First-principles data

the reaction IrCp(CO)2* → Ir(cyclo[CCHCHCHCH])(CO)2* + H* on Ir(211) precovered with 1.6 (Cp) per nm², 1.82 nm² cell / harmonic transition-state theory on optB88-vdW//rev-vdW-DF2 (remark: the same calculation in rev-vdW-DF2 missed its lab check on clean surfaces' barriers; may be too fast, as any rise to the separated fragments isn't counted) / log10 of the forward rate constant in s⁻¹ (200 °C) 7.5 / log10 of the forward rate constant in s⁻¹ (300 °C) 8.5 / log10 of the forward rate constant in s⁻¹ (400 °C) 9.2 / log10 of the reaction probability per collision from the gas (300 °C, if the layer doesn't block it) 0.0
loss of one Cl atom from adsorbed RhCl(CO)2 to the Rh(211) surface, leaving Rh(CO)2* and Cl*, at a silicon precoverage of 3.7 atoms per nm², 1.07 nm² cell / harmonic transition-state theory on RPBE//rev-vdW-DF2 (remark: a bond is so stretched that an adsorbate may be little more than its pieces; a ligand is bound by another atom than usual; an adsorbed state may be short-lived; it may split as it lands; no saddle, as the path falls straight to the products; may be too fast, as any rise to the separated fragments isn't counted) / log10 of the forward rate constant in s⁻¹ (200 °C) 11.4 / log10 of the forward rate constant in s⁻¹ (300 °C) 11.5 / log10 of the forward rate constant in s⁻¹ (400 °C) 11.5
reaction Ti(cyclo[CCHCHCHCH])(CH3)2(Cp)* → Ti(CH3)2(Cp)* + cyclo[CCHCHCHCH]* on Si/Ti-terminated C54-TiSi2(131) (axes a < b < c) / harmonic transition-state theory on r2SCAN+rVV10//rev-vdW-DF2 (remark: the same calculation in rev-vdW-DF2 missed its lab check on barriers; an adsorbate's ring lies on the surface, and has nearly left its metal) / log10 of the forward rate constant in s⁻¹ (200 °C) 3.1 / log10 of the forward rate constant in s⁻¹ (300 °C) 5.0 / log10 of the forward rate constant in s⁻¹ (400 °C) 6.3
reaction Ru(chd)(CO)3* → Ru(chd)(CO)2* + CO* on Ru(10-11), chd: 1,3-cyclohexadiene / harmonic transition-state theory on r2SCAN+rVV10//rev-vdW-DF2 (remark: the same calculation in rev-vdW-DF2 missed its lab check on barriers; no saddle, as the path falls straight to the products) / log10 of the forward rate constant in s⁻¹ (200 °C) 9.6 / log10 of the forward rate constant in s⁻¹ (300 °C) 10.2 / log10 of the forward rate constant in s⁻¹ (400 °C) 10.6 / log10 of the backward rate constant in s⁻¹ (300 °C, per site at unit coverages) 5.8 / log10 of the reaction probability per collision from the gas (300 °C) 0.0
surface reaction CH3CH2OH(ad) → CH3CHOH(ad) + H(ad) on ethylbenzene-modified Mo(110) (1.7 molecules nm⁻²), 1.75 nm² cell, PhEt: ethylbenzene / harmonic transition-state theory on optB88-vdW//rev-vdW-DF2 (remark: the same calculation in rev-vdW-DF2 missed its lab check on clean surfaces' barriers; the search may have missed a lower arrangement of the layer) / log10 of the forward rate constant in s⁻¹ (200 °C) 5.3 / log10 of the forward rate constant in s⁻¹ (300 °C) 6.4 / log10 of the forward rate constant in s⁻¹ (400 °C) 7.2 / log10 of the backward rate constant in s⁻¹ (300 °C, per site at unit coverages) 3.4
elementary step C2H2* + * → CHC* + H* on NiAl(100) with Al termination / harmonic transition-state theory on optB88-vdW//rev-vdW-DF2 (remark: the same calculation in rev-vdW-DF2 missed its lab check on barriers) / log10 of the forward rate constant in s⁻¹ (200 °C) -1.1 / log10 of the forward rate constant in s⁻¹ (300 °C) 1.4 / log10 of the forward rate constant in s⁻¹ (400 °C) 3.2 / log10 of the backward rate constant in s⁻¹ (300 °C, per site at unit coverages) 4.4 / log10 of the reaction probability per collision from the gas (300 °C) 0.0
CCHCHCHCHC* dissociation to 2 CHCHC* on the Si termination of Mo5Si3(110) / harmonic transition-state theory on RPBE//rev-vdW-DF2 / log10 of the forward rate constant in s⁻¹ (200 °C) -3.7 / log10 of the forward rate constant in s⁻¹ (300 °C) -0.7 / log10 of the forward rate constant in s⁻¹ (400 °C) 1.3 / log10 of the backward rate constant in s⁻¹ (300 °C, per site at unit coverages) 4.9
C–H bond cleavage in adsorbed cyclopentadiene to give adsorbed Cp and H on Al/Ru-terminated RuAl(110) / harmonic transition-state theory on RPBE//rev-vdW-DF2 / log10 of the forward rate constant in s⁻¹ (200 °C) 7.8 / log10 of the forward rate constant in s⁻¹ (300 °C) 8.7 / log10 of the forward rate constant in s⁻¹ (400 °C) 9.4 / log10 of the backward rate constant in s⁻¹ (300 °C, per site at unit coverages) 5.4 / log10 of the reaction probability per collision from the gas (300 °C) -2.4
elementary step CH3C(CH3)NH* + * → CH3C(CH3)N* + H* on Ni2Al3(10-11) with Al termination / harmonic transition-state theory on RPBE//rev-vdW-DF2 (remark: the surface itself rearranges) / log10 of the forward rate constant in s⁻¹ (200 °C) -2.0 / log10 of the forward rate constant in s⁻¹ (300 °C) 0.8 / log10 of the forward rate constant in s⁻¹ (400 °C) 2.7 / log10 of the backward rate constant in s⁻¹ (300 °C, per site at unit coverages) -0.8 / log10 of the reaction probability per collision from the gas (300 °C) -6.3
reaction Hf(cyclo[C(CH2)CHCHCHCH])(CH3O)(MeCp)(CH3)* → Hf(CH3O)(MeCp)(CH3)* + cyclo[C(CH2)CHCHCHCH]* on Si-terminated HfSi(210) (axes b < c < a) / harmonic transition-state theory on r2SCAN+rVV10//rev-vdW-DF2 (remark: the same calculation in rev-vdW-DF2 missed its lab check on barriers; an adsorbate's ring lies on the surface, and has nearly left its metal) / log10 of the forward rate constant in s⁻¹ (200 °C) 7.0 / log10 of the forward rate constant in s⁻¹ (300 °C) 7.9 / log10 of the forward rate constant in s⁻¹ (400 °C) 8.6
reaction Ni(CH2CHCH2)(Cp)* → Ni(Cp)* + CH2CHCH2* on Ni/Si-terminated NiSi(111) precovered with 2.6 H per nm², 1.16 nm² cell / harmonic transition-state theory on rev-vdW-DF2 (remark: this method missed its lab check on clean surfaces' barriers; the layer rearranges into a higher form than its reference, and a lower one may exist; the barrier may be too high, as the path starts above the reactants' lowest state; may be too fast, as any rise to the separated fragments isn't counted) / log10 of the forward rate constant in s⁻¹ (200 °C) 4.2 / log10 of the forward rate constant in s⁻¹ (300 °C) 5.8 / log10 of the forward rate constant in s⁻¹ (400 °C) 7.0
surface step SiH3CH3* → CH3* + SiH3* on Si-terminated tetragonal MoSi2(112) with a preadsorbed F coverage of 16.9 nm⁻², 1.24 nm² cell / harmonic transition-state theory on r2SCAN+rVV10//rev-vdW-DF2 (remark: the same calculation in rev-vdW-DF2 missed its lab check on clean surfaces' barriers; the surface itself rearranges; the layer has a lower arrangement that the search missed; the layer rearranges into a higher form than its reference, and a lower one may exist; may include a further rebuilding of the surface) / log10 of the forward rate constant in s⁻¹ (200 °C) -27.4 / log10 of the forward rate constant in s⁻¹ (300 °C) -20.8 / log10 of the forward rate constant in s⁻¹ (400 °C) -16.2